Computed values

Calculations on In6N3PAs2 [P31m] (at 2 GPa) with DFT-PBEsol yield a lowest zone-center optical phonon frequency (negative if imaginary) of 46.97 cm-1.

Calculations on chalcopyrite zinc tin arsenide (+0.5% equibiaxial strain in (001)) with hybrid DFT (HSE06) yield a lowest zone-center optical phonon frequency (negative if imaginary) of 66.75 cm-1.

Calculations on ordered Ge0.5SiSn0.5PbC2 [P1] (-1% strain applied along the [001] axis) with PET-MAD-S 1.6 (machine-learned potential) yield a lowest zone-center optical phonon frequency (negative if imaginary) of 85.35 cm-1.

With PBEsol+D3(BJ), we obtain for CaZn7O8 [P3m1] an electron effective mass m* of 0.19 m0.